First-principles data

[r2SCAN] Ca₅Sn₂As (No. 140): number of 5s electrons per tin atom in filled states = 1.6, DOS-weighted average of E − E_VBM over occupied Sn 5s states = -7.05 eV, number of 5p electrons per tin atom in filled states = 4.1, DOS-weighted average of E − E_VBM over occupied Sn 5p states = -1.56 eV, number of 4s electrons per arsenic atom in filled states = 1.8, DOS-weighted average of E − E_VBM over occupied As 4s states = -10.13 eV
[r2SCAN] CaCeCu₂Ge₂ (No. 164): number of 4f electrons per cerium atom in filled states = 1.0
[r2SCAN] Ce₂RuRh₃P₄ (No. 115): number of 5d electrons per cerium atom in filled states = 2.4, normalized first moment of the occupied Ce 5d projected density of states about E_F = -3.11 eV, number of 4f electrons per cerium atom in filled states = 1.1, normalized first moment of the occupied Ce 4f projected density of states about E_F = -0.66 eV, number of 4d electrons per ruthenium atom in filled states = 7.4, normalized first moment of the occupied Ru 4d projected density of states about E_F = -2.84 eV
[r2SCAN+U+rVV10] Cs₂Cu₃PuCl₁₂ (No. 12): number of 5p electrons per cesium atom in filled states = 6.0, DOS-weighted average of E − E_VBM over occupied Cs 5p states = -6.85 eV, number of 3d electrons per copper atom in filled states = 9.4, DOS-weighted average of E − E_VBM over occupied Cu 3d states = -3.43 eV, number of 6d electrons per plutonium atom in filled states = 2.2, number of 5f electrons per plutonium atom in filled states = 4.9
[r2SCAN+rVV10] BaSrCu (Pm): number of 5p electrons per barium atom in filled states = 6.0, normalized first moment of the occupied Ba 5p projected density of states about E_F = -14.46 eV, number of 3d electrons per copper atom in filled states = 9.9, normalized first moment of the occupied Cu 3d projected density of states about E_F = -3.03 eV
[r2SCAN+U] Sr₂La₃Ti₂O₁₀ (No. 6): number of 2p electrons per oxygen atom in filled states = 5.0, DOS-weighted average of E − E_VBM over occupied O 2p states = -4.64 eV
[r2SCAN+rVV10] Cs₃Ca₂Cl₆ (No. 139): number of 5p electrons per cesium atom in filled states = 6.0, DOS-weighted average of E − E_VBM over occupied Cs 5p states = -10.10 eV, number of 3p electrons per chlorine atom in filled states = 5.8, DOS-weighted average of E − E_VBM over occupied Cl 3p states = -5.18 eV
[r2SCAN+U] CoF₃ (No. 152): number of 3d electrons per cobalt atom in filled states = 6.6, DOS-weighted average of E − E_VBM over occupied Co 3d states = -4.19 eV, number of 2p electrons per fluorine atom in filled states = 5.7, DOS-weighted average of E − E_VBM over occupied F 2p states = -2.09 eV